Computed values

crystal, space group, functional, calculated bandgap energy [eV]
BaHfAsPO₈, #8, GGA-PBEsol, 4.4